Calculated properties

Ta2NbIn2S6 in C2; DFT-r2SCAN; density of states within about 0.4 eV of the Fermi level 0.260 states/eV per atom
Mn₂AgAl₃ in P4/mmm, #123; PET-OMat-S (machine-learned potential); shear modulus (Hill average) 62.70 GPa; Young's modulus (Hill average) 160.1 GPa; elastic constant C11 259.7 GPa; elastic constant C12 62.18 GPa; elastic constant C13 84.11 GPa; elastic constant C33 135.5 GPa
Cs3TaO4 in I-42m, (100) surface, 9.2 Å film; MACE-MPA-0 (machine-learned potential); surface energy 0.41 J/m2
Ca₂MnN₃ (001) in P1̄, #2, 17.3 Å film; BEEF-vdW (remark: doubtful: it includes the strain energy of another functional's geometry); surface energy 0.99 J/m2
Sr₂BiSbO₆ in R3, #146; DFT-PBEsol; volume 15.5 Å³/atom
SrLaPd₂As₂ in P3̄m1, #164, K dopant on a Sr site (KSr), 1 in 4; TM (remark: doubtful); density of states within about 0.4 eV of the Fermi level 0.358 states/eV per atom
CoPt₃Cu₈Al₂ in Pm, #6; DFT-HSE06 (remark: doubtful); formation energy -0.19 eV/atom
TaFe₄In in F4̄3m, #216, neutral N interstitial (Nᵢ), 24-atom cell, from the pure elements; DFT-PBEsol; formation energy 0.40 eV
RbCl₂F (010) in Cm, #8, 4.6 Å film; DFT-HSE06; calculated band gap 4.78 eV
LaCuAuGe₂ in I4̄m2, #119; DFT-r2SCAN; lattice constant a 4.317 Å; lattice constant c 10.48 Å; density 9.260 g/cm³; mean distance to the nearest neighbour 2.681 Å; shortest distance between two atoms 2.496 Å
IrRh₂CoO₈ in Cmmm, #65, neutral Rh vacancy (VRh), 24-atom cell, from the pure elements; DFT-r2SCAN (remark: doubtful: it includes the strain energy of another functional's geometry); formation energy 5.29 eV
Ni₈ZnSi₂ (001) in Immm, #71, 15.8 Å film; MACE-MPA-0 (machine-learned potential); surface energy 2.19 J/m2
PbGaBO₄ in Pnma, #62, Si dopant on a Ga site (SiGa), 1 in 4; MACE-MPA-0 (machine-learned potential); substitution energy -1.50 eV
Hf₃Ti₂S₂Se₈ in C2/m, #12; HSE06+D3(BJ); calculated band gap 0.66 eV
YFBr₂ in Immm, #71, 2D form, 1 layer; vdW-DF2; electron affinity 4.00 eV
Cs₂SrCdCl₆ in Fm3̄m, #225, neutral Cd-on-Sr antisite defect (CdSr), 40-atom cell, from the pure elements; DFT-PBEsol; formation energy 4.17 eV
La₂PtZn₃Ga₄ in P4̄m2, #115, neutral Zn self-interstitial (Znᵢ), 30-atom cell; rev-vdW-DF2; density of states within about 0.4 eV of the Fermi level 0.361 states/eV per atom
In3Ga2Sn2 in C2/m; vdW-DF-C09; density of states within about 0.2 eV of the Fermi level 0.417 states/eV per atom
Mg₄AgGa₅ (110) in P4/mmm, #123, 6.3 Å film; DFT-r2SCAN; mean distance to the nearest neighbour 2.867 Å; distance between the film's outermost nuclei 4.521 Å; shortest distance between two atoms 2.771 Å
Au₂Ga₂Sn (0001) in P6₃/mmc, #194, 6.4 Å film; DFT-HSE06 (remark: doubtful: it includes the strain energy of another functional's geometry); surface energy 0.78 J/m2
Zn₅S₂SeTe₂ in Cm, #8, neutral Se self-interstitial (Seᵢ), 30-atom cell; DFT-HSE06; calculated widest gap near the Fermi level 2.150 eV; calculated gap between filled and empty levels 2.150 eV
Y₂RhSi₂ in P4/mbm, #127; OFR2 (remark: doubtful: it includes the strain energy of another functional's geometry); formation energy -0.94 eV/atom
KLi₂NiO₂ in I4/mmm, #139; LDA+U; magnetic moment 0.17 μB/atom
NbMoN (112̄0) in P3m1, #156, 7.7 Å film; MS0; work function 3.67 eV